First-principles data

According to DFT-r2SCAN, Hf$_{2}$O (Pnnm) has a net magnetic moment μ of 0.0 μB/atom. According to DFT-r2SCAN, β-GaS (P63/mmc) (carriers: electrons, per-atom: 0.05) has a superconducting critical temperature T$_{c}$ with 0.05 added electrons per atom in r2SCAN of 4.5 K, an anisotropic T$_{c}$ at a doping of 0.05 electrons per atom (r2SCAN) of 4.6 K, an electron-phonon coupling strength calculated with r2SCAN for 0.05 added electrons per atom of 0.65 and a logarithmic average phonon frequency ω$_{log}$ at a doping of 0.05 electrons per atom in r2SCAN of 15.4 meV. According to DFT-r2SCAN, ScTi$_{4}$N$_{5}$ (I4/m) has a computed band gap of 0.0 eV. At the r2SCAN+rVV10 level, NaCl-type magnesium selenide shows a shear modulus G of 48 GPa and a Young's modulus of elasticity of 116 GPa.